Calculated properties

Compound, System, Method, Remark, Result
adsorbed CH₃C(CH₃)NC on Ni/Si-terminated NiSi(111), -, rev-vdW-DF2, this method missed its lab check, "formation energy (against CH4(g), NH3(g) and H2(g)) 3.63 eV"
a shorted capacitor of wurtzite AlN (0001) between Cu(111) electrodes, "8 cation planes thick, fcc Cu strained to fit the film, abrupt single-domain model, planes counted from the interface that the polarization points away from", r²SCAN+rVV10, not checked against measurements, out-of-plane polar cation-anion offset in cation plane 1 0.57 Å; out-of-plane polar cation-anion offset in cation plane 2 0.58 Å; out-of-plane polar cation-anion offset in cation plane 3 0.58 Å; out-of-plane polar cation-anion offset in cation plane 4 0.58 Å; out-of-plane polar cation-anion offset in cation plane 5 0.58 Å; out-of-plane polar cation-anion offset in cation plane 6 0.58 Å
acid hydrolysis of the Sn–O bond in the SnO₂ cluster model Sn(OH)₃-OSn(OH)₃ by aqueous H₃O⁺, "microsolvated by 6 additional H2O, c(etchant) = 1 mol/L, bond hydrolysis", r²SCAN-D4/SMD//B3LYP-D4, "this method missed its lab check; the metal has fewer neighbors than in many solids, so may react far more easily than its film; the metal may hold too few waters; ωB97M-V's barriers on metals are below measured ones; forms with a further bridge, which can be much lower, were left out", "Gibbs energy barrier at 25 °C (largest rise from the reactants or any minimum reached first) 44.0 kJ/mol; log10 of the Eyring rate per bond in s⁻¹ (25 °C, 1 mol/L of etchant) 5.1"
SiH₂F₂ on the Si/Ti-terminated C54 TiSi₂(131) surface (a < b < c setting), -, r²SCAN+rVV10//rev-vdW-DF2, "the same calculation in rev-vdW-DF2 missed its lab check on binding energies; some starts fell apart, so it may be short-lived", harmonic free energy of adsorption at 10 Pa (200 °C) -0.15 eV; harmonic free energy of adsorption at 10 Pa (300 °C) 0.11 eV; harmonic free energy of adsorption at 10 Pa (400 °C) 0.36 eV
amorphous In-Ga-Zn oxide (In:Ga:Zn = 1:3:2), "O atom (neighbours Ga at 1.83 Å (which has 4 O), Ga at 1.89 Å (3 O), Ga at 1.91 Å (5 O); 2.71 Å from the defect) at an O vacancy holding one H (charge 0; as H on metal; the missing O was bonded to 3 Ga; nearest metals Ga at 1.7 Å, Ga at 2.0 Å, Ga at 2.1 Å, Ga at 3.4 Å and Ga at 3.6 Å)", r2SCAN, not checked against measurements; a learned potential made the glass; this form is never the stable one in HSE06, isotropic ¹⁷O hyperfine coupling -39.6 MHz; principal ¹⁷O hyperfine value (smallest in size) -32.1 MHz; principal ¹⁷O hyperfine value (middle in size) -32.4 MHz; principal ¹⁷O hyperfine value (largest in size) -54.2 MHz
wurtzite-type GaN with scandium substituted on 45.8% of the cation sites, "0 GPa, Ga₂₆Sc₂₂N₄₈ quasirandom supercell, single configuration", r2SCAN, the same calculation in r2SCAN+rVV10 missed its lab check, optical permittivity perpendicular to c 5.83; optical permittivity along c 6.03
reaction Ru(cod)(CO)3(g) + 10 H2(g) → Ru(s) + 3 CO(g) + 8 CH4(g), "cod: 1,5-cyclooctadiene", r²SCAN+rVV10//rev-vdW-DF2, "this method missed its lab check, putting depositions too far uphill", electronic reaction energy -6.44 eV; reaction free energy with each gas at 1 bar (200 °C) -6.22 eV; reaction free energy with each gas at 1 bar (300 °C) -6.42 eV; reaction free energy with each gas at 1 bar (400 °C) -6.58 eV
Ce-doped monoclinic Hf₀.₂₅Zr₀.₇₅O₂ (P21/c) with 6.25% of cation sites substituted, "0 GPa, Zr₂₃Hf₇Ce₂O₆₄ quasirandom supercell, single configuration", r²SCAN+rVV10, -, effective coordination number of Ce 6.7; mean bond length of Ce 2.251 Å; effective coordination number of Zr 6.7; mean bond length of Zr 2.145 Å; effective coordination number of Hf 6.7; mean bond length of Hf 2.132 Å